Calculated properties

Calculations on monolayer Ga2Se3 in the α-In2Se3 structure (biaxially strained by +1%, initialized in a polar state and then relaxed, six-coordinate metal layer above the four-coordinate one) with PBEsol with spin-orbit coupling (remark: not checked against measurements) yield a vacuum-aligned VBM (top-side vacuum, at fractional distance 0.33 from Γ to M) of -6.079 eV and a zone-center conduction-band minimum (CBM) measured from the upper-surface vacuum level of -5.138 eV.
Calculations on a 5-layer stack of WS2 in AbA CaC BcB AbA BaB stacking (stacking sequence read from the bottom up, capital letters denote anions) with r²SCAN+rVV10 (remark: not checked against measurements) yield a VB edge position at Γ relative to E_vac on the upper side of -5.244 eV, a contribution of layer 1 from the bottom to the valence band maximum of 15 %, a contribution of layer 2 from the bottom to the valence band maximum of 42 %, a contribution of layer 3 from the bottom to the valence band maximum of 31 %, a contribution of layer 4 from the bottom to the valence band maximum of 10 % and a contribution of layer 5 from the bottom to the valence band maximum of 1 %.
Calculations on a WS2-on-WS2-on-MoS2 trilayer whose layers occupy AbA, BaB and AbA sites (sites labeled bottom to top, uppercase for anions and lowercase for cations, strained to the same lattice parameter) with rev-vdW-DF2 with spin-orbit coupling (remark: not checked against measurements) yield a VB edge position at Γ relative to E_vac on the upper side of -5.459 eV, a contribution of layer 1 from the bottom to the valence band maximum of 15 %, a contribution of layer 2 from the bottom to the valence band maximum of 60 %, a contribution of layer 3 from the bottom to the valence band maximum of 25 %, a vacuum-aligned CBM at K (top-side vacuum reference) of -4.402 eV and a layer 1 character of the conduction-band minimum (bottom layer = 1) of 100 %.
With rev-vdW-DF2, we obtain for a 5-layer stack of H-MoTe2 in AbA BcB AbA BcB AbA stacking (stacking sequence read from the bottom up, capital letters denote anions) (remark: not checked against measurements) a VB edge position relative to E_vac on the upper side of -4.961 eV and a conduction band edge Ec relative to the vacuum level on the upper side of -4.136 eV.
With optB86b-vdW, we obtain for a bilayer heterojunction with a WS2 top layer and a polar CuBiP2S6 bottom layer ((2×2)/(1×1) supercell, lattice mismatch taken up by the polar layer, its dipole and Cu side facing WS2) (remark: not checked against measurements) a VB edge position relative to E_vac on the upper side of -5.866 eV and a conduction band edge Ec relative to the vacuum level on the upper side of -4.138 eV.
With rev-vdW-DF2 with spin-orbit coupling, we obtain for a stack of α-In2Se3 (fourfold side down), α-In2Se3 (fourfold side up) and α-In2Se3 (fourfold side down) (bottom to top) in AbBcA BcAaB AbBcA stacking (stacking sequence read from the bottom up, capital letters denote anions) (remark: not checked against measurements) an energy of the top of the valence band measured from the vacuum level on the upper side, at 0.38 of the distance from Γ to K of -6.374 eV, a contribution of layer 1 from the bottom to the valence band maximum of 50 %, a contribution of layer 2 from the bottom to the valence band maximum of 50 %, a contribution of layer 3 from the bottom to the valence band maximum of 0.00 %, a zone-center conduction-band minimum (CBM) measured from the upper-surface vacuum level of -6.055 eV and a layer 1 character of the conduction-band minimum (bottom layer = 1) of 22 %.
With rev-vdW-DF2, we obtain for a bilayer heterojunction with a HfSe2 top layer and a polar CuInP2Se6 bottom layer (√3×√3 HfSe2 on the Cu-free side of the 1×1 polar layer, rotated 30°, polar layer strained to match and polarized away from the interface) (remark: not checked against measurements) a VB edge position relative to E_vac on the upper side of -5.684 eV and a conduction band edge Ec relative to the vacuum level on the upper side of -5.193 eV.
Calculations on a bilayer of α-In2Se3-type Ga2S3 (fourfold side down) in AbBcA BcCaB stacking (stacking sequence read from the bottom up, capital letters denote anions) with r²SCAN+rVV10 (remark: not checked against measurements) yield a vacuum-aligned VBM (top-side vacuum, at fractional distance 0.31 from Γ to M) of -7.159 eV, a contribution of layer 1 from the bottom to the valence band maximum of 0.00 %, a contribution of layer 2 from the bottom to the valence band maximum of 100 %, a CBM energy at the M point referenced to the top-surface vacuum level of -6.522 eV, a layer 1 character of the conduction-band minimum (bottom layer = 1) of 98 % and a layer 2 character of the conduction-band minimum (bottom layer = 1) of 2 %.
With rev-vdW-DF2 with spin-orbit coupling, we obtain for a 5-layer stack of MoS2 in AbA BcB CaC BcB CaC stacking (stacking sequence read from the bottom up, capital letters denote anions) (remark: not checked against measurements) a VB edge position at Γ relative to E_vac on the upper side of -5.556 eV, a contribution of layer 1 from the bottom to the valence band maximum of 3 %, a contribution of layer 2 from the bottom to the valence band maximum of 21 %, a contribution of layer 3 from the bottom to the valence band maximum of 42 %, a contribution of layer 4 from the bottom to the valence band maximum of 27 % and a contribution of layer 5 from the bottom to the valence band maximum of 6 %.
Calculations on monolayer InSe on a polar monolayer of α-In2Se3-type Ga2Te3 (1×1 on 1×1 cells, the polar layer strained to fit, the polar layer's dipole towards InSe, which lies on its fourfold side) with r²SCAN+rVV10 (remark: not checked against measurements; rough, as the gap is nearly or fully closed) yield a vacuum-aligned VBM (top-side vacuum, at fractional distance 0.26 from Γ to M) of -4.318 eV, a contribution of layer 1 from the bottom to the valence band maximum of 100 %, a contribution of layer 2 from the bottom to the valence band maximum of 0.00 %, a zone-center conduction-band minimum (CBM) measured from the upper-surface vacuum level of -4.197 eV, a layer 1 character of the conduction-band minimum (bottom layer = 1) of 13 % and a layer 2 character of the conduction-band minimum (bottom layer = 1) of 87 %.
Calculations on an antiparallel bilayer of GaS in AbbA BaaB stacking (sites lettered from the bottom, anions in capitals) with rev-vdW-DF2 (remark: not checked against measurements) yield a VB edge position relative to E_vac on the upper side of -6.154 eV and a conduction band edge Ec relative to the vacuum level on the upper side of -4.094 eV.
Calculations on a 3-layer stack of WSe2 in AbA BcB CbC stacking (sites lettered from the bottom, anions in capitals) with HSE06 on r²SCAN+rVV10 geometries (remark: not checked against measurements) yield a VB edge position at Γ relative to E_vac on the upper side of -5.313 eV, a contribution of layer 1 from the bottom to the valence band maximum of 18 %, a contribution of layer 2 from the bottom to the valence band maximum of 59 %, a contribution of layer 3 from the bottom to the valence band maximum of 23 %, a conduction band minimum at 0.53 of the way along Γ–K relative to the top vacuum level of -3.561 eV and a layer 1 character of the conduction-band minimum (bottom layer = 1) of 27 %.